At the r2SCAN+rVV10 level, the sodium palladium iodide Na2PdI4 (P4/m, no. 83) shows a density ρ of 4.35 g/cm^3, a formation energy with respect to competing phases of 97 meV per atom and a cohesion energy of 2.65 eV atom⁻¹.

According to GGA-PBE, the cesium chromium sulfide Cs4CrS4 (R3c, no. 161) has a net spin moment of 0.2 μB/atom.

According to r²SCAN, Ta3Cr3SiP2 (P-62m, no. 189) has a density ρ of 10.91 g/cm^3, a formation energy with respect to competing phases of 21 meV per atom, a cohesion energy of 5.67 eV atom⁻¹ and a total density of states (TDOS) at EF of 0.21 per eV per atom.

According to r2SCAN+rVV10, the potassium chromium chloride K2CrCl4 (P-1, no. 2) has a density ρ of 2.28 g/cm^3, a formation energy with respect to competing phases of 105 meV per atom and a cohesion energy of 3.40 eV atom⁻¹.

According to r²SCAN, the nickel vanadium nitride NiV2N2 (I4/mmm, no. 139) has a net spin moment of 0.0 μB/atom.

According to r²SCAN, the lithium manganese rhodium antimonide LiMn2Rh5Sb2 (R3m, no. 160) has a maximum local moment m_max of 3.99 μB, a saturation magnetisation μ_0M_s of 0.80 T, an unsigned degree of spin polarisation at EF of 60 % and an energy of the lowest non-ferromagnetic order relative to the ferromagnetic state of 26 meV per magnetic atom.

At the r²SCAN level, CeVB4 (P6/mmm) shows a density ρ of 6.59 g/cm^3, a formation energy with respect to competing phases of 61 meV per atom, a cohesion energy of 6.23 eV atom⁻¹ and a total density of states (TDOS) at EF of 0.41 per eV per atom.

At the r2SCAN+U+rVV10 level, Li13Cr5O18 (C2/c) shows a formation energy per atom of -2.1 eV atom⁻¹.

According to r²SCAN, Li2RuOsO6 (R3) has a volume of 10 Å3/atom.

According to r²SCAN, CuIrS3 (Pmma) has a shear modulus of 47 GPa and a Young's modulus of 123 GPa.

According to r2SCAN+rVV10, RbFeZnAs2 (I-4m2) has a density ρ of 5.10 g/cm^3, a formation energy with respect to competing phases of -23 meV per atom and a cohesion energy of 3.14 eV atom⁻¹.

According to r2SCAN+U, BaMnO2Cl (Cmcm, no. 63) has a maximum local moment m_max of 3.22 μB, a saturation magnetisation μ_0M_s of 0.00 T and an energy of the lowest non-ferromagnetic order relative to the ferromagnetic state of -44.5 meV per magnetic atom.

According to HSEsol, Ba3Ca3P2S4 (P-62m) has a calculated Eg^dir of 1.48 eV and a density ρ of 3.69 g/cm^3.

At the rev-vdW-DF2 level, HoHBr2 (P6_3/mmc, no. 194) shows a density ρ of 6.25 g/cm^3 and a formation energy with respect to competing phases of -61 meV per atom.

According to r2SCAN+rVV10, the strontium copper fluoride Sr5Cu2F12 (C2/m, no. 12) has a density ρ of 4.46 g/cm^3, a formation energy with respect to competing phases of 89 meV per atom and a cohesion energy of 5.10 eV atom⁻¹.

According to r²SCAN, the calcium niobium oxide CaNb3O6 (Immm, no. 71) has a maximum local moment m_max of 0.18 μB, a saturation magnetisation μ_0M_s of 0.00 T and an energy of the lowest non-ferromagnetic order relative to the ferromagnetic state of -9 meV per magnetic atom.